Simulation summary

When MnFe2O4 (Imma) is calculated with r2SCAN+U, the bulk modulus K is 182 GPa. As measured, MnFe2O4 (spinel, Fd-3m) has a bulk modulus of 185 GPa.
When Ti3Zn2O8 (Cmce, No. 64) is calculated with DFT (r2SCAN), the bulk modulus K is 138 GPa.
We ran DFT (r2SCAN) on Z-phase NbCrN and found that its bulk modulus K is 227 GPa.
When GaV2Nb (P42/mmc, No. 131) is calculated with DFT (r2SCAN), the bulk modulus K is 137 GPa.
We ran DFT (r2SCAN) on WMg3N4 (Pmn21, No. 31) and found that its bulk modulus K is 130 GPa.
When Mn3Pd2 (Immm) is calculated with DFT (r2SCAN), the bulk modulus K is 123 GPa.
When TiNb2Fe4Sn (P4/mmm) is calculated with DFT (r2SCAN), the bulk modulus K is 146 GPa.
When Sc3Nb2Fe8Zn2 (I-4) is calculated with DFT (r2SCAN), the bulk modulus K is 122 GPa.
When TlCaCd4O7H6F5 (Pm, No. 6) is calculated with r2SCAN+rVV10, the bulk modulus K is 89 GPa.
When Ga3CrTi4 (I4/mcm, No. 140) is calculated with DFT (r2SCAN), the bulk modulus K is 120 GPa.
We ran DFT (r2SCAN) on Cr4MnCu3O12 (Im-3, No. 204) and found that its bulk modulus K is 225 GPa.
We ran DFT-PBEsol on Ni3CoMgCa (R3m, No. 160) and found that its bulk modulus K is 119 GPa.
When MoSiO5 (P4/n) is calculated with r2SCAN+rVV10, the bulk modulus K is 50 GPa.
We ran r2SCAN+U on SnIn3Fe3CoO12 (Cmc21, No. 36) and found that its bulk modulus K is 176 GPa.
We ran DFT (r2SCAN) on CuNi2Co (P4/mmm, No. 123) and found that its bulk modulus K is 199 GPa.
When MnBe4O5 (Pmn21, No. 31) is calculated with r2SCAN+U, the bulk modulus K is 194 GPa.